Computed values

We ran r2SCAN with HSE06's shift on 65ZnO·35SnO$_{2}$ glass (remark: a learned potential made the glass) and found that its n at 633 nm is 2.069.
We ran DFT (r2SCAN) on Zr$_{0.44}$Mg$_{0.31}$Hf$_{0.25}$O$_{1.381}$N$_{0.206}$ glass (remark: a learned potential made the glass) and found that its total dielectric constant (electronic + ionic) is 20.5.
We ran r2SCAN with HSE06's shift on amorphous Al51Si49 oxynitride with 49% N (remark: a learned potential made the glass) and found that its calculated optical band gap E$_{g}$ from the Tauc plot is 4.89 eV and its n at 633 nm is 1.840.
When 25.8Al$_{2}$O$_{3}$-37.7BaO-36.5HfO$_{2}$ glass (mol%) is calculated with DFT (r2SCAN) (remark: a learned potential made the glass), the total dielectric constant (electronic + ionic) is 12.6.
When amorphous As15Se66Te19 is calculated with r2SCAN+rVV10 (remark: a learned potential made the glass), the mass density (ρ) is 4.682 g/cm^3, the modulus of elasticity in tension is 14.3 GPa, the average CN is 2.21, the mean nearest-neighbour bond distance is 2.479 Å and the formation energy E$_{f}$ is 0.0511 eV atom⁻¹.
When 89.5ZrO$_{2}$-10.5Sc$_{2}$O$_{3}$ glass (mol%) is calculated with r2SCAN+rVV10 (remark: a learned potential made the glass), the mass density (ρ) is 5.278 g/cm^3, the modulus of elasticity in tension is 143 GPa, the mean cation coordination number is 6.47, the mean nearest-neighbour bond distance is 2.130 Å and the formation energy E$_{f}$ is -3.69 eV atom⁻¹.
We ran a learned potential on amorphous La48Si47Ti5 oxynitride with 40% N and found that its mass density (ρ) is 4.838 g/cm^3, its atomic number density is 68.72 atoms/nm³ and its mean cation coordination number is 5.532.
When 50.6SiO$_{2}$-34.5TiO$_{2}$-14.9Nb$_{2}$O$_{5}$ glass (mol%) is calculated with r2SCAN with HSE06's shift (remark: a learned potential made the glass), the calculated optical band gap E$_{g}$ from the Tauc plot is 4.45 eV and the n at 633 nm is 1.882.